Relaxed structures from a DFT study of interstitial F at the Ga core of the 30° Shockley partial in GaAs (F-43m)

They can include metastable forms and reference structures, such as a clean host or a free molecule. Learned potentials proposed many of the starting structures, and made any amorphous part.

The defect in the dipole's cell (As288FGa288, charge -1), relaxed in r2SCAN:
577
Lattice="21.4436 -19.6645 0.9696 20.3312 19.6645 -0.8532 0 0 16.0337" pbc="T T T"
As 12.493 9.401 -0.363
Ga 28.729 10.238 -0.274
As 17.192 6.128 -0.189
As 24.152 6.128 -0.151
Ga 19.509 6.941 -0.153
Ga 26.455 6.951 -0.203
As 19.489 9.395 -0.163
As 26.43 9.398 -0.203
Ga 14.827 10.209 -0.235
Ga 21.805 10.214 -0.154
As 14.853 12.673 -0.206
Ga 24.211 3.677 -0.101
As 21.813 12.667 -0.117
Ga 17.185 13.485 -0.128
Ga 24.126 13.492 -0.14
As 24.159 15.944 -0.064
Ga 15.154 0.39 0.036
Ga 22.033 0.402 0.042
As 17.244 15.943 -0.038
Ga 19.578 16.776 -0.01
As 12.893 -0.439 0.065
Ga 26.854 -2.863 0.23
Ga 12.953 -2.892 0.265
As 31.642 -3.603 0.382
Ga 10.731 -6.251 0.474
Ga 31.624 -6.089 0.491
As 10.718 -3.847 0.476
As 8.4 -6.997 0.611
Ga 6.132 -2.871 0.745
Ga 34 -2.862 0.834
As 6.213 -0.409 0.935
Ga 3.957 0.42 0.981
As 41.185 -0.424 1.12
As 34.25 -0.41 1.211
Ga 38.904 0.416 1.18
As 4.228 2.875 1.215
Ga 6.596 3.664 1.291
As 6.642 6.131 1.377
Ga 34.522 3.767 1.472
As 34.536 6.201 1.529
Ga 8.987 6.919 1.549
As 32.197 3.063 1.605
Ga 11.327 10.244 1.615
Ga 32.137 0.66 1.697
As 11.414 2.792 1.674
As 13.685 6.12 1.714
Ga 29.913 6.995 1.686
As 29.898 9.432 1.706
Ga 13.727 3.655 1.785
Ga 27.668 3.692 1.835
As 27.622 6.142 1.794
Ga 16.01 6.937 1.8
As 16 9.397 1.781
As 22.962 9.393 1.845
Ga 18.324 10.211 1.838
Ga 25.271 10.211 1.811
As 25.268 12.658 1.846
As 9.514 -0.613 1.95
As 30.009 -0.438 1.889
As 18.431 2.855 1.9
As 25.38 2.857 1.909
Ga 20.738 3.672 1.915
As 20.678 6.124 1.859
Ga 22.988 6.942 1.853
As 18.341 12.668 1.876
Ga 20.663 13.489 1.897
Ga 11.703 0.357 2.047
Ga 18.575 0.404 2.046
Ga 25.524 0.406 2.017
As 20.712 15.944 1.982
Ga 23.032 16.779 1.965
As 16.289 -0.42 2.075
As 23.226 -0.419 2.051
As 18.724 -16.785 2.213
Ga 21.045 -15.957 2.184
As 21.046 -3.685 2.186
Ga 16.401 -2.871 2.2
Ga 23.355 -2.87 2.19
As 21.109 -13.501 2.255
Ga 16.511 -12.659 2.308
Ga 23.433 -12.686 2.267
As 16.508 -10.214 2.331
As 23.453 -10.228 2.291
Ga 18.818 -9.401 2.289
Ga 25.779 -9.418 2.337
As 18.794 -6.951 2.269
As 25.769 -6.959 2.306
Ga 14.158 -6.15 2.337
Ga 21.104 -6.137 2.255
As 14.111 -3.702 2.274
As 28.051 -3.684 2.281
Ga 30.377 -2.853 2.309
Ga 28.094 -6.144 2.376
As 30.449 -10.264 2.48
Ga 11.884 -9.439 2.459
As 11.87 -7.007 2.479
As 32.791 -6.939 2.536
Ga 9.556 -2.965 2.463
Ga 7.241 -6.185 2.632
As 7.254 -3.752 2.7
Ga 35.132 -6.158 2.757
As 35.18 -3.693 2.845
Ga 37.535 -2.885 2.942
Ga 7.534 0.383 2.932
As 2.821 -0.421 2.975
Ga 0.546 0.419 3.035
As 37.716 -0.422 3.159
Ga 35.434 0.422 3.274
As 7.788 2.829 3.3
As 35.596 2.888 3.463
F 32.202 0.656 3.623
Ga 10.166 3.583 3.602
As 10.163 6.073 3.585
Ga 33.386 6.991 3.561
As 12.495 9.402 3.646
Ga 31.078 3.782 3.687
As 31.069 6.213 3.682
Ga 12.49 6.923 3.692
Ga 28.738 10.236 3.725
As 14.93 2.845 3.83
As 28.828 2.872 3.84
As 17.19 6.124 3.819
Ga 26.459 6.955 3.804
As 19.489 9.394 3.843
As 26.434 9.402 3.803
Ga 14.825 10.215 3.772
As 14.848 12.68 3.804
As 21.915 2.854 3.929
Ga 17.245 3.668 3.883
Ga 24.212 3.676 3.906
As 24.156 6.128 3.855
Ga 19.507 6.939 3.855
Ga 21.806 10.213 3.853
As 21.817 12.668 3.89
Ga 17.18 13.488 3.881
Ga 24.132 13.493 3.866
As 24.174 15.946 3.941
Ga 22.051 0.402 4.037
Ga 28.967 0.418 3.952
As 17.234 15.947 3.972
Ga 19.567 16.778 3.999
As 12.807 -0.443 4.109
As 19.76 -0.418 4.053
As 26.679 -0.418 4.052
Ga 15.094 0.394 4.057
As 22.186 -16.784 4.178
Ga 17.581 -15.957 4.234
Ga 24.523 -15.959 4.193
As 17.573 -3.69 4.206
As 24.537 -3.689 4.217
Ga 19.872 -2.869 4.177
As 17.641 -13.5 4.299
As 24.589 -13.501 4.273
Ga 19.957 -12.682 4.267
Ga 26.926 -12.697 4.34
As 19.97 -10.226 4.291
Ga 15.35 -9.407 4.347
Ga 22.288 -9.411 4.291
As 15.326 -6.961 4.332
As 22.271 -6.955 4.269
Ga 17.629 -6.139 4.273
Ga 24.591 -6.145 4.295
Ga 12.943 -2.891 4.277
Ga 26.854 -2.868 4.253
As 13.049 -10.241 4.438
As 26.953 -10.23 4.354
As 29.296 -6.94 4.409
As 31.645 -3.587 4.409
Ga 29.287 -9.419 4.459
Ga 10.7 -6.169 4.484
Ga 31.626 -6.081 4.504
As 10.664 -3.726 4.49
As 8.396 -6.991 4.615
Ga 6.161 -2.894 4.746
Ga 34.023 -2.876 4.866
As 6.31 -0.433 4.9
Ga 4.03 0.413 4.968
As 41.144 -0.421 5.131
Ga 38.858 0.418 5.197
As 4.242 2.872 5.217
As 34.394 -0.454 5.335
Ga 6.604 3.669 5.292
As 6.646 6.135 5.381
Ga 32.271 0.655 5.545
Ga 34.534 3.778 5.512
As 34.542 6.208 5.552
Ga 8.991 6.917 5.557
Ga 11.327 10.245 5.623
As 11.394 2.794 5.681
As 32.225 3.056 5.716
As 13.68 6.113 5.724
Ga 29.907 7.003 5.703
As 29.896 9.438 5.713
Ga 13.72 3.645 5.798
Ga 27.661 3.693 5.843
As 27.619 6.143 5.801
Ga 16.006 6.933 5.807
As 15.998 9.394 5.787
Ga 18.323 10.208 5.844
Ga 25.271 10.209 5.818
As 18.435 2.855 5.907
As 25.373 2.857 5.916
Ga 20.741 3.671 5.921
As 20.68 6.124 5.865
Ga 22.989 6.94 5.858
As 22.962 9.391 5.852
As 18.343 12.666 5.879
As 25.266 12.655 5.856
Ga 20.665 13.489 5.901
As 30.144 -0.395 6.019
Ga 18.588 0.404 6.037
Ga 25.493 0.405 6.032
As 20.716 15.944 5.981
Ga 23.037 16.783 5.965
As 16.305 -0.422 6.057
As 23.205 -0.422 6.06
Ga 11.59 0.36 6.086
As 18.714 -16.785 6.223
Ga 21.038 -15.957 6.192
As 21.042 -3.686 6.196
Ga 16.404 -2.873 6.2
Ga 23.35 -2.872 6.199
As 21.106 -13.501 6.264
Ga 16.516 -12.655 6.322
Ga 23.431 -12.683 6.276
As 16.509 -10.211 6.344
As 23.453 -10.225 6.3
Ga 18.819 -9.4 6.3
Ga 25.781 -9.416 6.347
As 18.792 -6.951 6.281
As 25.773 -6.954 6.316
Ga 14.161 -6.152 6.339
Ga 21.102 -6.138 6.265
As 14.115 -3.705 6.275
As 28.064 -3.672 6.296
Ga 11.883 -9.44 6.449
Ga 28.1 -6.136 6.387
Ga 30.395 -2.837 6.354
As 30.45 -10.265 6.49
As 11.871 -7.008 6.452
As 32.79 -6.939 6.548
Ga 7.239 -6.191 6.643
Ga 9.539 -2.971 6.557
As 7.241 -3.759 6.727
Ga 35.132 -6.163 6.779
As 35.177 -3.702 6.883
As 2.843 -0.417 6.95
Ga 37.532 -2.888 6.961
As 9.572 -0.605 7.013
Ga 0.565 0.419 7.013
Ga 7.398 0.397 6.962
As 37.735 -0.428 7.214
As 7.765 2.833 7.309
Ga 35.469 0.443 7.372
As 35.617 2.903 7.496
Ga 10.156 3.573 7.619
As 10.158 6.066 7.597
Ga 33.377 7.004 7.578
Ga 31.052 3.794 7.735
As 31.06 6.224 7.698
Ga 12.486 6.921 7.7
As 12.494 9.399 7.653
Ga 28.729 10.238 7.731
As 14.938 2.841 7.837
As 17.192 6.127 7.826
Ga 26.455 6.949 7.814
As 26.43 9.397 7.811
Ga 14.828 10.205 7.781
As 14.857 12.667 7.812
As 21.912 2.853 7.938
As 28.802 2.892 7.855
Ga 17.247 3.672 7.888
Ga 24.212 3.676 7.917
As 24.152 6.127 7.863
Ga 19.509 6.94 7.862
As 19.489 9.395 7.851
Ga 21.806 10.214 7.86
As 21.813 12.667 7.898
Ga 17.189 13.48 7.887
Ga 24.127 13.492 7.874
As 26.661 -0.416 8.046
Ga 28.935 0.446 7.974
As 17.251 15.936 7.975
As 24.159 15.944 7.95
Ga 19.584 16.774 8.004
As 12.892 -0.439 8.08
As 19.741 -0.417 8.066
Ga 15.154 0.39 8.051
Ga 22.035 0.401 8.05
As 22.19 -16.784 8.18
Ga 24.528 -15.961 8.195
As 17.565 -3.686 8.216
As 24.535 -3.688 8.225
Ga 19.865 -2.868 8.186
Ga 17.595 -15.95 8.253
As 17.646 -13.495 8.313
As 24.591 -13.503 8.277
Ga 19.96 -12.679 8.278
Ga 26.929 -12.702 8.347
As 19.973 -10.224 8.3
Ga 22.29 -9.41 8.301
As 15.32 -6.957 8.342
As 22.272 -6.955 8.277
Ga 17.624 -6.137 8.283
Ga 24.59 -6.144 8.303
Ga 12.952 -2.892 8.28
Ga 26.85 -2.865 8.26
As 13.038 -10.222 8.449
As 26.953 -10.234 8.363
Ga 15.345 -9.403 8.358
As 29.293 -6.942 8.42
As 31.646 -3.599 8.431
Ga 29.285 -9.419 8.467
Ga 10.731 -6.251 8.488
Ga 31.623 -6.085 8.517
As 10.717 -3.846 8.491
As 8.4 -6.997 8.62
Ga 6.132 -2.87 8.759
Ga 34.006 -2.812 8.879
As 6.215 -0.409 8.949
Ga 3.959 0.42 8.993
As 41.211 -0.428 9.132
Ga 38.94 0.415 9.195
As 4.228 2.875 9.23
As 34.159 -0.364 9.294
Ga 6.596 3.663 9.307
As 6.643 6.131 9.394
Ga 34.495 3.759 9.53
As 34.532 6.196 9.558
Ga 8.987 6.919 9.566
Ga 11.329 10.243 9.632
As 11.415 2.791 9.69
As 32.192 3.009 9.704
As 13.686 6.118 9.731
Ga 29.895 7.029 9.707
As 29.89 9.458 9.72
Ga 13.727 3.654 9.801
As 27.616 6.147 9.813
Ga 16.011 6.935 9.816
As 16.002 9.394 9.798
Ga 25.27 10.213 9.825
As 18.43 2.855 9.915
As 25.372 2.861 9.929
Ga 20.736 3.672 9.929
Ga 27.662 3.694 9.877
As 20.678 6.125 9.874
Ga 22.987 6.943 9.867
As 22.962 9.393 9.861
Ga 18.325 10.208 9.854
As 18.344 12.665 9.892
As 25.268 12.659 9.86
Ga 20.665 13.487 9.913
As 9.512 -0.611 9.961
As 30.039 -0.408 9.986
Ga 25.495 0.409 10.037
As 20.715 15.941 9.998
Ga 23.035 16.778 9.981
As 16.288 -0.419 10.09
As 23.206 -0.421 10.066
Ga 11.701 0.356 10.063
Ga 18.575 0.404 10.059
As 18.736 -16.786 10.231
Ga 21.051 -15.956 10.2
As 21.041 -3.687 10.202
Ga 16.401 -2.869 10.216
Ga 23.348 -2.872 10.207
As 21.112 -13.501 10.272
Ga 16.506 -12.661 10.331
Ga 23.435 -12.685 10.284
As 23.453 -10.228 10.308
Ga 18.817 -9.402 10.307
As 18.792 -6.952 10.287
As 25.767 -6.959 10.324
Ga 21.101 -6.139 10.272
As 14.111 -3.699 10.29
As 28.047 -3.682 10.304
Ga 30.364 -2.826 10.346
As 16.507 -10.215 10.351
Ga 25.779 -9.418 10.354
Ga 14.158 -6.147 10.354
Ga 28.091 -6.141 10.396
Ga 32.164 0.666 10.391
As 30.45 -10.264 10.497
Ga 11.882 -9.431 10.477
As 11.87 -7 10.496
Ga 9.555 -2.962 10.478
As 32.794 -6.942 10.554
Ga 7.241 -6.184 10.644
As 7.254 -3.751 10.714
Ga 35.136 -6.158 10.772
As 35.194 -3.697 10.858
Ga 7.534 0.382 10.949
Ga 37.551 -2.893 10.957
As 2.832 -0.422 10.991
Ga 0.561 0.419 11.051
As 37.783 -0.438 11.17
Ga 35.506 0.37 11.26
As 7.788 2.829 11.317
As 35.621 2.857 11.477
Ga 10.165 3.582 11.619
As 10.163 6.071 11.602
Ga 33.379 7.006 11.579
Ga 31.077 3.864 11.709
As 31.049 6.276 11.7
Ga 12.49 6.922 11.709
As 12.496 9.399 11.662
Ga 28.731 10.251 11.743
As 14.931 2.845 11.847
As 17.19 6.124 11.837
Ga 26.453 6.963 11.82
As 26.43 9.409 11.82
Ga 14.827 10.211 11.788
As 14.852 12.675 11.817
As 21.908 2.855 11.946
As 28.838 2.871 11.86
Ga 17.245 3.667 11.9
Ga 24.204 3.68 11.924
As 24.152 6.131 11.872
Ga 19.508 6.938 11.872
As 19.49 9.394 11.861
Ga 21.807 10.213 11.871
As 21.818 12.668 11.908
Ga 17.184 13.483 11.898
Ga 24.133 13.493 11.883
Ga 28.905 0.391 11.999
As 17.242 15.94 11.989
As 24.173 15.946 11.96
Ga 19.573 16.774 12.016
As 12.807 -0.441 12.126
As 19.751 -0.418 12.07
As 26.624 -0.419 12.072
Ga 15.095 0.395 12.074
Ga 22.038 0.404 12.054
As 22.192 -16.783 12.194
Ga 17.585 -15.959 12.25
Ga 24.527 -15.959 12.21
As 17.572 -3.689 12.223
As 24.528 -3.693 12.234
Ga 19.87 -2.868 12.194
As 17.646 -13.502 12.316
As 24.591 -13.501 12.29
Ga 19.959 -12.682 12.284
As 19.971 -10.226 12.308
Ga 22.288 -9.412 12.308
As 15.327 -6.956 12.349
As 22.268 -6.957 12.286
Ga 17.629 -6.138 12.29
Ga 24.587 -6.147 12.312
Ga 12.943 -2.888 12.293
Ga 26.84 -2.865 12.269
Ga 26.928 -12.696 12.357
As 26.954 -10.23 12.371
Ga 15.351 -9.401 12.364
As 29.298 -6.939 12.425
As 31.658 -3.587 12.417
As 13.05 -10.229 12.455
Ga 29.288 -9.417 12.476
Ga 10.699 -6.163 12.502
Ga 31.627 -6.075 12.517
As 10.664 -3.721 12.507
As 8.393 -6.979 12.632
Ga 6.162 -2.896 12.764
Ga 34.039 -2.852 12.863
As 6.312 -0.434 12.919
Ga 32.249 0.661 12.879
Ga 4.031 0.412 12.989
As 41.169 -0.425 13.149
Ga 38.891 0.415 13.21
As 4.242 2.872 13.236
As 34.369 -0.433 13.278
Ga 6.604 3.668 13.309
As 6.646 6.134 13.398
Ga 34.515 3.765 13.493
As 32.23 2.988 13.649
As 34.541 6.199 13.556
Ga 8.991 6.917 13.573
Ga 11.328 10.243 13.638
As 11.394 2.794 13.698
As 13.681 6.112 13.742
Ga 29.891 7.037 13.718
As 29.888 9.463 13.734
Ga 13.72 3.645 13.815
Ga 27.655 3.7 13.837
As 27.612 6.152 13.815
Ga 16.007 6.933 13.825
As 15.999 9.394 13.805
Ga 25.27 10.211 13.837
As 18.434 2.855 13.926
As 25.366 2.862 13.931
Ga 20.739 3.672 13.94
As 20.679 6.125 13.884
Ga 22.988 6.942 13.877
As 22.962 9.392 13.871
Ga 18.324 10.208 13.863
As 18.343 12.665 13.9
As 25.265 12.657 13.875
Ga 20.665 13.488 13.921
As 30.236 -0.349 13.965
Ga 25.46 0.41 14.047
As 20.716 15.944 14.003
Ga 23.037 16.782 13.985
As 16.304 -0.421 14.075
As 23.182 -0.423 14.08
Ga 11.59 0.359 14.105
Ga 18.587 0.405 14.058
As 18.726 -16.786 14.236
Ga 21.045 -15.956 14.209
As 21.038 -3.688 14.214
Ga 16.404 -2.871 14.218
Ga 23.345 -2.873 14.216
As 21.11 -13.5 14.28
Ga 16.512 -12.658 14.332
Ga 23.433 -12.681 14.293
As 23.455 -10.223 14.316
Ga 18.818 -9.401 14.316
As 18.791 -6.952 14.298
As 25.777 -6.951 14.331
Ga 21.1 -6.139 14.282
As 14.115 -3.703 14.293
As 28.071 -3.662 14.302
Ga 30.391 -2.787 14.328
As 16.509 -10.213 14.359
Ga 25.782 -9.413 14.363
Ga 14.162 -6.149 14.356
Ga 28.104 -6.127 14.399
As 30.451 -10.266 14.505
Ga 11.882 -9.432 14.466
As 11.871 -7.002 14.469
As 32.792 -6.942 14.558
Ga 9.54 -2.969 14.576
Ga 7.239 -6.19 14.665
As 7.241 -3.758 14.747
Ga 35.133 -6.165 14.785
As 35.186 -3.705 14.877
Ga 37.537 -2.888 14.972
As 9.574 -0.604 15.04
As 2.843 -0.417 14.974
Ga 0.564 0.418 15.04
Ga 7.397 0.395 14.982
As 37.738 -0.428 15.206
Ga 35.47 0.441 15.29
As 7.765 2.832 15.327
As 35.618 2.898 15.476
Ga 10.156 3.573 15.636
Ga 31.057 3.791 15.643
As 10.158 6.066 15.614
Ga 33.379 7.003 15.576
As 31.062 6.222 15.684
Ga 12.486 6.921 15.718
As 28.806 2.896 15.845
Ga 28.935 0.447 15.886
As 14.938 2.842 15.855
Ga 17.246 3.672 15.907
As 26.661 -0.414 16.036
As 21.912 2.853 15.958
As 19.74 -0.417 16.088
As 22.19 -16.785 16.2
Ga 24.528 -15.962 16.214
As 17.565 -3.686 16.234
As 24.538 -3.687 16.24
Ga 19.865 -2.868 16.205
Ga 17.596 -15.952 16.258
As 17.646 -13.497 16.323
As 24.591 -13.503 16.295
Ga 19.96 -12.679 16.292
As 19.974 -10.224 16.316
Ga 22.29 -9.409 16.317
As 22.273 -6.954 16.293
Ga 17.624 -6.137 16.3
Ga 24.592 -6.143 16.318
Ga 26.929 -12.701 16.364
As 26.953 -10.234 16.379
Ga 15.345 -9.404 16.372
As 15.32 -6.957 16.358
As 29.294 -6.942 16.432
As 13.039 -10.223 16.461
Ga 29.286 -9.419 16.482
